DFT results

a Sn3(PO4)2(001) slab (P2_1/c, monoclinic) (top layer Sn, then O) was studied in r2SCAN, where its calculated band gap at the surface equals 3.75 eV.